| crystal | symmetry | case | functional | remark | result |
|---|---|---|---|---|---|
| monoclinic HfO2 | P21/c | W on Hf's site next to Y on Hf's site, in its lowest form at each charge | DFT (r2SCAN) | the supercell may bias an open shell's anisotropy; not checked against measurements | dE_f/dε for biaxial strain in the (001) plane, tension positive, q = 0 -40 meV/%; strain coefficient of the formation energy for uniaxial stress along [100], tension positive, charge state q = 0 -17 meV/% |
| Si2N2O | Cmc21 | Al on Si's site next to Al on Si's site, in its lowest form at each charge | DD-r²SCAN | the supercell may bias an open shell's anisotropy; not checked against measurements | sensitivity of the defect formation energy to biaxial tensile strain in the (001) plane, charge state -1, electron chemical potential at the VBM -222 meV/%; dE_f/dε (uniaxial stress ∥ [100], tensile ε > 0, q = -1, E$_F$ = E$_{VBM}$) -122 meV/% |
| α-quartz silica | P3$_2$21 | Mg substituting for Si next to a F interstitial, ground-state configuration in each charge state | DFT (r2SCAN) | the supercell may bias an open shell's anisotropy; not checked against measurements | sensitivity of the defect formation energy to biaxial tensile strain in the (001) plane, charge state -2, electron chemical potential at the VBM -101 meV/%; rate of change of the formation energy with uniaxial-stress tensile strain along [100], q = -2, Fermi energy at the valence band edge, lowest value over orientations -78 meV/%; max. dE_f/dε over orientations (uniaxial stress ∥ [100], tensile ε > 0, q = -2, E$_F$ = E$_{VBM}$) -21 meV/% |